Simulation summary

amorphous InGaZnO4 (cooled at 270 K/ps), In atom (neighbours O at 2.07, 2.10, 2.15 and 2.29 Å; nearest metal Zn at 3.16 Å; 2.15 Å from the defect) with the most spin in its sphere at an O vacancy (charge +1; the missing O was bonded to 2 In and 1 Zn; nearest metals Zn at 1.9 Å, In at 2.2 Å, In at 2.5 Å, Zn at 2.8 Å and Zn at 3.1 Å)
functional: HSE06 on r²SCAN geometries
remark: not checked against measurements; a learned potential made the glass; this method's Ga and In couplings were 30 to 70% too small in two measured radicals; the isotropic part lacks core polarization; this form is never the stable one in HSE06
A$_{iso}$(¹¹⁵In): 3183 MHz
A$_{min}$(¹¹⁵In) (hyperfine principal value of smallest magnitude): 3107 MHz
¹¹⁵In hyperfine coupling tensor principal component (intermediate in magnitude): 3109 MHz
¹¹⁵In A-tensor principal value (largest by absolute value): 3335 MHz